First-principles data

O on N's site with added H near the interface of Si3N4 on the polar faces of GaN, 1.4 Å into the GaN from interface 1, the Ga face, (0001), of GaN against Si3N4 / r²SCAN (remark: one site in one model; not checked against measurements) / binding energy of H (positive for bound) referenced to the H interstitial 4.9 Å deep in GaN, E$_{F}$ at the conduction-band minimum of GaN 1.34 eV